We ran ωB97M-V/SMD//B3LYP-D4 with no outer waters on the aqueous [Co(OH)₃(H₂O)]⁻ ion (distorted tetrahedral, quartet) and found that its Wiberg index for the cobalt–hydroxide bond is 0.33 and its Co–OH₂ bond order (Wiberg) is 0.13.